We ran hybrid DFT (HSE06) on the (100) surface of TiCu2 [Cmcm] (15.7 Å film) and found that its WF is 4.9 eV.
When a thin film exposing the (11-20) face of AgZnGa intermetallic (film thickness ~9 Å) is calculated with DFT (LDA), the WF is 4.6 eV.
When the (10-10) facet of SrLa2Cu6 intermetallic [P6/mmm, hexagonal] (12.8 Å thick film) is calculated with HSEsol, the WF is 3.2 eV.
We ran hybrid DFT (HSE06) on the (001) surface of YFe4Sn6 [I-42m] (9.4 Å film) and found that its WF is 4.6 eV.
We ran DFT-PBEsol on the (11-20) facet of scandium monoantimonide (ScSb) [P63/mmc, hexagonal] (6.1 Å thick film) and found that its WF is 4.2 eV.
We ran DFT (r2SCAN) on the (010) facet of Ga2InP2Sb [Imm2, orthorhombic] (6.2 Å thick film) (remark: doubtful) and found that its WF is 4.7 eV.
We ran MS0 on the (100) facet of Co2Cu5 intermetallic [Immm, orthorhombic] (3.7 Å thick film) and found that its WF is 4.4 eV.
We ran hybrid DFT (HSE06) on a (010) film of Au3In5Sn (about 14 Å thick ({110} on the underlying cubic axes), with Al for the outermost In) and found that its WF is 4.4 eV.